Calculations on monoclinic aluminium niobate [C2/m, monoclinic] (ε_[001] = -1%, uniaxial) with CHGNet 0.3.0 (machine-learned potential) yield an energy relative to the unstrained cell of 0.752 meV/atom and a uniaxial stress, positive in tension of -1.913 GPa.
Calculations on rhombohedral Ru₄GeSi₃ [R3, rhombohedral] (ε_[0001] = +1.2%, uniaxial) with PET-OMat-S (machine-learned potential) yield an energy relative to the unstrained cell of 1.622 meV/atom and a uniaxial stress, positive in tension of 3.190 GPa.
Calculations on tetragonal PbBaZr₂O₆ [P4/mmm, tetragonal] (ε_[100] = +2%, uniaxial) with DFT (PBE) yield an energy relative to the unstrained cell of 4.506 meV/atom and a uniaxial stress, positive in tension of 4.683 GPa.
Calculations on Se3Cl2 [P21/c] (+2.4% uniaxial strain along [100], other dimensions held) with DFT-LDA yield an energy relative to the unstrained cell of 1.002 meV/atom and a uniaxial stress, positive in tension of 0.666 GPa.
Calculations on orthorhombic Si₂GeO₆ [C222, orthorhombic] (biaxially strained by -2.4% in the (001) plane) with rigid-ion Morse (force field) yield an energy relative to the unstrained cell of 7.169 meV/atom and a mean in-plane stress, positive in tension of -3.230 GPa.
With DFT (r2SCAN), we obtain for Hf3Zr3N4O6 [Cm] (+1.5% shear strain between [001] and [100]) an energy relative to the unstrained cell of 0.868 meV/atom and a shear stress of 1.323 GPa.
Calculations on orthorhombic Y₄Al₄Ge₃Si [Amm2, orthorhombic] (biaxially strained by +2% in the (001) plane) with PET-MAD-S 1.6 (machine-learned potential) yield an energy relative to the unstrained cell of 8.368 meV/atom and a mean in-plane stress, positive in tension of 3.248 GPa.
With PET-OMat-S (machine-learned potential), we obtain for orthorhombic NbW₂Mo [Pmmm, orthorhombic] (biaxially strained by -1% in the (001) plane) an energy relative to the unstrained cell of 4.181 meV/atom and a mean in-plane stress, positive in tension of -4.127 GPa.
With MACE-MPA-0 (machine-learned potential), we obtain for tetragonal Cd₃SeTe₂ [I4̄m2, tetragonal] (biaxially strained by +0.8% in the (001) plane) an energy relative to the unstrained cell of 0.451 meV/atom and a mean in-plane stress, positive in tension of 0.260 GPa.
Calculations on monoclinic Fe₂CoNi [P2/m, monoclinic] (biaxially strained by -0.8% in the (100) plane) with EAM (force field) yield an energy relative to the unstrained cell of 1.568 meV/atom and a mean in-plane stress, positive in tension of -2.799 GPa.
With PET-OMat-S (machine-learned potential), we obtain for orthorhombic elemental selenium [Pmma, orthorhombic] (+1.5% (010) biaxial strain, out-of-plane dimension fixed) (remark: doubtful: it relaxed to a cell whose proportions differ from the given one's by over 8%) an energy relative to the unstrained cell of 1.402 meV/atom and a mean in-plane stress, positive in tension of 0.427 GPa.
With MACE-MPA-0 (machine-learned potential), we obtain for ZrTi3O8 [C222] (+2% uniaxial strain along [001], other dimensions held) an energy relative to the unstrained cell of 4.278 meV/atom and a uniaxial stress, positive in tension of 5.325 GPa.
With vdW-DF-cx, we obtain for rhombohedral CdZnSe₂ [R3m, rhombohedral] (biaxially strained by +2% in the (0001) plane) an energy relative to the unstrained cell of 5.942 meV/atom and a mean in-plane stress, positive in tension of 1.843 GPa.
Calculations on a two-dimensional crystal of Mo₂SSe₃ (uniaxial strain εxx = -1.5%, x ∥ shortest lattice vector) with MACE-MPA-0 (machine-learned potential) yield an energy relative to the unstrained cell of 2.699 meV/atom and a uniaxial stress, positive in tension of -1.882 N/m.
With PBE+D3(BJ), we obtain for trigonal InGa₇Se₈ [P3m1, trigonal] (biaxially strained by -4.5% in the (0001) plane) an energy relative to the unstrained cell of 37.19 meV/atom and a mean in-plane stress, positive in tension of -5.674 GPa.
With PET-OMAD-S+D3(BJ) (machine-learned potential), we obtain for Hg2STe [P-4m2] (+1% uniaxial strain along [001]) an energy relative to the unstrained cell of 0.267 meV/atom and a uniaxial stress, positive in tension of 0.296 GPa.